First-principles data

Within PBEsol on HSE06 geometries, an O vacancy (charge +2; 4.2 Å into the amorphous Al2O3 from the interface; nearest its centre are O at 1.9 Å, Al at 2.1 Å and Al at 2.3 Å) in a stack of Al$_2$O$_3$ on In$_3$GaZn$_2$O$_8$ (both amorphous) (remark: atoms' shifts narrowly missed their lab check; one small model of the interface; includes a wider rearrangement of the stack) is found to have an O 1s ΔBE due to the defect (initial state, single atom, r = 2.7 Å from the defect centre) of 0.16 eV, an initial-state O 1s core-electron binding energy shift (ΔCEBE) induced by the defect on one atom lying 2.8 Å from its centre, the lower in value of 2 classes at that radius of -0.20 eV, a defect-induced initial-state O 1s binding-energy shift for one atom 2.8 Å from the defect center (higher-valued of 2 site types at that distance) of 0.24 eV, an O 1s ΔBE due to the defect (initial state, single atom, r = 2.9 Å from the defect centre) of 0.28 eV, an O 1s ΔBE due to the defect (initial state, single atom, r = 3.0 Å from the defect centre) of 0.41 eV and an Al 2p ΔBE due to the defect (initial state, single atom, r = 3.0 Å from the defect centre) of -0.24 eV.
Within PBEsol on HSE06 geometries, an O vacancy with added 2 H (charge +4; 2.1 Å into the amorphous In2O3 from the interface; nearest its centre are O at 0.9 Å, In at 1.8 Å and O at 1.9 Å) in a stack of HfO$_2$ on In$_2$O$_3$ (both amorphous) (remark: atoms' shifts narrowly missed their lab check; one small model of the interface; the passivant doesn't stay bonded at the defect) is found to have an O 1s ΔBE due to the defect (initial state, single atom, r = 0.9 Å from the defect centre) of 0.99 eV, an In 3d ΔBE due to the defect (initial state, single atom, r = 1.8 Å from the defect centre) of 0.71 eV, an O 1s ΔBE due to the defect (initial state, single atom, r = 1.9 Å from the defect centre) of 1.99 eV, an In 3d ΔBE due to the defect (initial state, single atom, r = 2.6 Å from the defect centre) of 0.74 eV, an O 1s ΔBE due to the defect (initial state, single atom, r = 2.7 Å from the defect centre) of 0.99 eV and a Hf 4f ΔBE due to the defect (initial state, single atom, r = 3.0 Å from the defect centre) of 0.87 eV.
An O vacancy with added H (charge +3; 1.2 Å into the amorphous InGaZnO4 from the interface; nearest its centre are H at 0.0 Å, O at 1.0 Å and O at 1.8 Å) in a stack of amorphous SiO2 on amorphous InGaZnO4 was studied in PBEsol on HSE06 geometries (remark: atoms' shifts narrowly missed their lab check; one small model of the interface; includes a wider rearrangement of the stack; atoms move off their sites; the passivant doesn't stay bonded at the defect), where its defect-induced initial-state O 1s binding-energy shift for one atom 2.8 Å from the defect center (higher-valued of 2 site types at that distance) equals 0.95 eV, its Si 2p ΔBE due to the defect (initial state, single atom, r = 2.9 Å from the defect centre) equals 0.98 eV, its In 3d ΔBE due to the defect (initial state, single atom, r = 2.9 Å from the defect centre) equals 0.49 eV, its In 3d ΔBE due to the defect (initial state, single atom, r = 3.1 Å from the defect centre) equals 1.48 eV, its O 1s ΔBE due to the defect (initial state, single atom, r = 3.2 Å from the defect centre) equals 0.60 eV and its Zn 2p ΔBE due to the defect (initial state, single atom, r = 3.3 Å from the defect centre) equals 0.52 eV.
Within PBEsol on HSE06 geometries, an O vacancy with added F (charge +1; 0.3 Å into the amorphous InGaZn4O7 from the interface; nearest its centre are F at 0.0 Å, Ga at 1.9 Å and Hf at 2.1 Å) in a stack of HfO$_2$ on InGaZn$_4$O$_7$ (both amorphous) (remark: atoms' shifts narrowly missed their lab check; one small model of the interface) is found to have an O 1s ΔBE due to the defect (initial state, single atom, r = 2.9 Å from the defect centre) of 0.23 eV, an O 1s ΔBE due to the defect (initial state, single atom, r = 3.0 Å from the defect centre) of 0.29 eV, an O 1s ΔBE due to the defect (initial state, single atom, r = 3.1 Å from the defect centre) of 0.17 eV, a defect-induced initial-state O 1s binding-energy shift averaged over 2 atoms 3.2 Å from the defect center of 0.14 eV, a defect-induced initial-state Zn 2p binding-energy shift averaged over 2 atoms 3.3 Å from the defect center of 0.22 eV and an O 1s ΔBE due to the defect (initial state, single atom, r = 3.3 Å from the defect centre) of 0.24 eV.
An O vacancy (charge +2; 1.9 Å into the amorphous Al2O3 from the interface; nearest its centre are O at 1.8 Å, Al at 2.0 Å and O at 2.0 Å) in a stack of HfO$_2$ on Al$_2$O$_3$ (both amorphous) was studied in PBEsol on HSE06 geometries (remark: atoms' shifts narrowly missed their lab check; one small model of the interface; includes a wider rearrangement of the stack), where its O 1s ΔBE due to the defect (initial state, single atom, r = 1.8 Å from the defect centre) equals 1.13 eV, its defect-induced initial-state Al 2p binding-energy shift averaged over 2 atoms 2.0 Å from the defect center equals 0.32 eV, its O 1s ΔBE due to the defect (initial state, single atom, r = 2.0 Å from the defect centre) equals 0.44 eV, its O 1s ΔBE due to the defect (initial state, single atom, r = 2.1 Å from the defect centre) equals 0.32 eV, its Al 2p ΔBE due to the defect (initial state, single atom, r = 2.2 Å from the defect centre) equals 0.24 eV and its O 1s ΔBE due to the defect (initial state, single atom, r = 2.3 Å from the defect centre) equals 0.88 eV.
C on O's site (1.4 Å outside the electrode's outer plane that the polarization points towards; nearest its centre are C at 0.0 Å, Ti at 2.1 Å and Hf at 2.1 Å) in a stack of orthorhombic Hf0.5Zr0.5O2 between TiN(111) electrodes with 5.6 more O per nm² was studied in PBEsol on r2SCAN geometries (remark: atoms' shifts narrowly missed their lab check; one small model of the interface; the oxide has a head-to-head domain wall), where its O 1s ΔBE due to the defect (initial state, single atom, r = 3.0 Å from the defect centre) equals -0.18 eV, its N 1s ΔBE due to the defect (initial state, single atom, r = 3.0 Å from the defect centre) equals -0.05 eV, its defect-induced initial-state N 1s binding-energy shift averaged over 2 atoms 3.1 Å from the defect center equals -0.05 eV, its O 1s ΔBE due to the defect (initial state, single atom, r = 3.1 Å from the defect centre) equals -0.11 eV, its defect-induced initial-state O 1s binding-energy shift averaged over 2 atoms 3.2 Å from the defect center equals -0.14 eV and its O 1s ΔBE due to the defect (initial state, single atom, r = 3.3 Å from the defect centre) equals -0.12 eV.
Within PBEsol on HSE06 geometries, a Si dangling bond (backed by three C) (charge -1; 0.6 Å into the 4H-SiC from the interface; nearest its centre are Si at 0.0 Å, C at 1.9 Å and C at 2.0 Å) in a stack of heterostructure of SiO$_2$ on 4H-SiC with (11$\bar{2}$0) substrate orientation (remark: atoms' shifts narrowly missed their lab check; one small model of the interface) is found to have an O 1s ΔBE due to the defect (initial state, single atom, r = 3.3 Å from the defect centre) of -0.56 eV, a C 1s ΔBE due to the defect (initial state, single atom, r = 3.4 Å from the defect centre) of -0.44 eV and an O 1s ΔBE due to the defect (initial state, single atom, r = 3.4 Å from the defect centre) of -0.53 eV.
An O vacancy with added 2 H (charge -2; 1.2 Å into the monoclinic HfO2 from the interface; nearest its centre are H at 0.9 Å, H at 1.2 Å and Hf at 1.7 Å) in a stack of monoclinic HfO$_2$(001)/amorphous SiO$_2$ stack was studied in PBEsol on HSE06 geometries (remark: atoms' shifts narrowly missed their lab check; one small model of the interface), where its defect-induced initial-state O 1s binding-energy shift for one atom 3.0 Å from the defect center (higher-valued of 2 site types at that distance) equals -0.35 eV, its initial-state O 1s core-electron binding energy shift (ΔCEBE) induced by the defect on one atom lying 3.1 Å from its centre, the lower in value of 2 classes at that radius equals -0.66 eV, its defect-induced initial-state O 1s binding-energy shift for one atom 3.1 Å from the defect center (higher-valued of 2 site types at that distance) equals -0.58 eV, its O 1s ΔBE due to the defect (initial state, single atom, r = 3.2 Å from the defect centre) equals -0.92 eV, its O 1s ΔBE due to the defect (initial state, single atom, r = 3.3 Å from the defect centre) equals -0.55 eV and its O 1s ΔBE due to the defect (initial state, single atom, r = 3.4 Å from the defect centre) equals -0.48 eV.
Within PBEsol on HSE06 geometries, interstitial H (charge +1; 0.4 Å into the amorphous HfO2 from the interface; nearest its centre are H at 0.0 Å, O at 1.0 Å and O at 2.2 Å) in a stack of amorphous HfO2 on amorphous InGaZnO4 (remark: atoms' shifts narrowly missed their lab check; one small model of the interface; includes a wider rearrangement of the stack) is found to have an O 1s ΔBE due to the defect (initial state, single atom, r = 1.0 Å from the defect centre) of 0.71 eV, a defect-induced initial-state O 1s binding-energy shift averaged over 2 atoms 2.2 Å from the defect center of 0.14 eV, an initial-state O 1s core-electron binding energy shift (ΔCEBE) induced by the defect on one atom lying 2.5 Å from its centre, the lower in value of 2 classes at that radius of 0.19 eV, a defect-induced initial-state O 1s binding-energy shift for one atom 2.5 Å from the defect center (higher-valued of 2 site types at that distance) of 0.28 eV, an initial-state Hf 4f core-electron binding energy shift (ΔCEBE) induced by the defect on one atom lying 2.5 Å from its centre, the lower in value of 2 classes at that radius of 0.24 eV and a defect-induced initial-state Hf 4f binding-energy shift for one atom 2.5 Å from the defect center (higher-valued of 2 site types at that distance) of 0.46 eV.
Within PBEsol on HSE06 geometries, an O vacancy (charge +2; 6.4 Å into the amorphous InGaZnO4 from the interface; nearest its centre are O at 1.2 Å, Zn at 2.1 Å and Zn at 2.1 Å) in a stack of Al$_2$O$_3$ on InGaZnO$_4$ (both amorphous) (remark: atoms' shifts narrowly missed their lab check; one small model of the interface; includes a wider rearrangement of the stack; atoms move off their sites; the defect has rebonded away from its first site) is found to have an O 1s ΔBE due to the defect (initial state, single atom, r = 3.6 Å from the defect centre) of 0.55 eV, an O 1s ΔBE due to the defect (initial state, single atom, r = 3.7 Å from the defect centre) of 0.55 eV, a Ga 2p ΔBE due to the defect (initial state, single atom, r = 3.7 Å from the defect centre) of 0.49 eV and an O 1s ΔBE due to the defect (initial state, single atom, r = 3.8 Å from the defect centre) of 0.46 eV.
Within PBEsol on HSE06 geometries, a Si dangling bond (backed by two Si and one O) (charge 0; spin moment 1 μB; 0.8 Å into the Si from the interface; nearest its centre are Si at 0.0 Å, O at 1.6 Å and Si at 2.3 Å) in a stack of SiO$_2$ on (001) silicon under 1.5% in-plane biaxial compression (remark: atoms' shifts narrowly missed their lab check; one small model of the interface) is found to have an O 1s ΔBE due to the defect (initial state, single atom, r = 3.7 Å from the defect centre) of 0.02 eV, a defect-induced initial-state Si 2p binding-energy shift averaged over 2 atoms 3.7 Å from the defect center (lower-valued of 2 site types at that distance) of -0.03 eV, a defect-induced initial-state Si 2p binding-energy shift for one atom 3.7 Å from the defect center (higher-valued of 2 site types at that distance) of 0.05 eV, a defect-induced initial-state Si 2p binding-energy shift averaged over 3 atoms 3.8 Å from the defect center of 0.01 eV, an O 1s ΔBE due to the defect (initial state, single atom, r = 3.8 Å from the defect centre) of 0.02 eV and an O 1s ΔBE due to the defect (initial state, single atom, r = 3.9 Å from the defect centre) of -0.04 eV.
Within PBEsol on r2SCAN geometries, interstitial O (in the electrode's outer plane that the polarization points away from; nearest its centre are O at 0.0 Å, W at 1.9 Å and W at 2.0 Å) in a stack of o-phase Hf$_{0.5}$Zr$_{0.5}$O$_2$ with W(001) top and bottom electrodes and 6.0 added O per nm² (remark: atoms' shifts narrowly missed their lab check; one small model of the interface; the stack has a lower, rebuilt form) is found to have an O 1s ΔBE due to the defect (initial state, single atom, r = 3.2 Å from the defect centre) of -0.01 eV, a defect-induced initial-state W 4f binding-energy shift averaged over 2 atoms 3.3 Å from the defect center of 0.06 eV, a defect-induced initial-state W 4f binding-energy shift averaged over 2 atoms 3.6 Å from the defect center (lower-valued of 2 site types at that distance) of -0.03 eV, a defect-induced initial-state W 4f binding-energy shift for one atom 3.6 Å from the defect center (higher-valued of 2 site types at that distance) of 0.09 eV, a W 4f ΔBE due to the defect (initial state, single atom, r = 3.7 Å from the defect centre) of 0.05 eV and a W 4f ΔBE due to the defect (initial state, single atom, r = 3.8 Å from the defect centre) of 0.02 eV.